the reaction Si2Cl6* → SiCl2SiCl3* + Cl* on Co/Si-terminated CoSi(100) precovered with 2.6 acac per nm², 1.56 nm² cell, acac: acetylacetonate | harmonic transition-state theory on rev-vdW-DF2 (remark: this method missed its lab check on clean surfaces' barriers; getting through the layer probably has a higher barrier; may be too fast, as any rise to the separated fragments isn't counted) | log10 of the forward rate constant in s⁻¹ (200 °C): 2.8 | log10 of the forward rate constant in s⁻¹ (300 °C): 4.3 | log10 of the forward rate constant in s⁻¹ (400 °C): 5.4 | log10 of the reaction probability per collision from the gas (300 °C, if the layer doesn't block it): -8.5
amorphous HfO₂ slab bearing 6.7 OH per square nanometer of surface, band of the Hf-O stretch of OH bonded to two Hf (one mode per cell) at the reacting site after the step O-H* + MoO2Cl2 → O-MoO2Cl* + HCl, A_cell = 1.2 nm² | r²SCAN+rVV10 (remark: not checked against measurements; one small patch, and a learned potential made the glass; the product may have lower forms; less sure, as it couples to atoms that were held) | infrared intensity (per cell, field normal to the surface): 24 km/mol
the gas-phase protolysis Sc(Me-amd)Cp2 + N2H4 → Sc(Me-amd)(NH2NH)Cp + CpH, Me-amd: N,N'-dimethylacetamidinate | ωB97M-V//ωB97X-D3(BJ) | Eckart tunneling factor at the highest transition state (100 °C): 2 | Eckart tunneling factor at the highest transition state (200 °C): 1.5 | Eckart tunneling factor at the highest transition state (300 °C): 1.3 | Eckart tunneling factor at the highest transition state (400 °C): 1.2
gas-phase dissociative ionization e⁻ + Pt(OH)(hfac) → Pt(OH)⁺ + hfac + 2 e⁻, hfac: hexafluoroacetylacetonato | r²SCAN-D4//ωB97X-D3(BJ) (remark: not checked against measurements) | thermochemical threshold energy at 0 K: 13.02 eV